formula & space group & system & theory & result \\
\hline
BiNbTe4 & P21/m & - & DFT (r2SCAN) & lattice constant a 6.853 Å; lattice constant b 3.763 Å; lattice constant c 14.63 Å; density 7.152 g/cm³; mean distance to the nearest neighbour 2.862 Å; β of the conventional cell 91.25 ° \\
TaNb$_4$P$_5$ & R$\bar{3}$m & - & DFT (r2SCAN) & density of states within about 0.2 eV of the Fermi level 0.673 states/eV per atom \\
RbKH$_4$N$_2$ & Pm & uniaxial [100] strain of -0.75% & DFT (r2SCAN) & volume 14.1 Å³ per atom \\
beta-GaN & - & uniaxial [111] strain of +1% & DFT (PBEsol) & energy relative to the unstrained cell 1.238 meV/atom; uniaxial stress, positive in tension 3.608 GPa \\
Rb$_2$AgSbCl$_6$ & Fm$\bar{3}$m & -1.2% isotropic strain within the (111) plane & DFT (PBEsol) & hole mass (harmonic mean over directions) 0.343 m_e; energy relative to the unstrained cell 1.042 meV/atom; mean in-plane stress, positive in tension -0.398 GPa \\
Pb$_2$ZrTiO$_6$ & R3m & +1.6% isotropic strain within the (0001) plane & DFT (LDA) & theoretical smallest direct gap 2.577 eV \\
Au$_3$Cu$_2$Ag$_3$ & P$\bar{4}$m2 & -1.5% isotropic strain within the (001) plane & DFT (PBE) & energy relative to the unstrained cell 2.823 meV/atom; mean in-plane stress, positive in tension -1.887 GPa \\
LiNbO$_3$ & Pna2$_1$ & +2.4% isotropic strain within the (001) plane & DFT (PBEsol) & energy relative to the unstrained cell 7.368 meV/atom; mean in-plane stress, positive in tension 4.010 GPa \\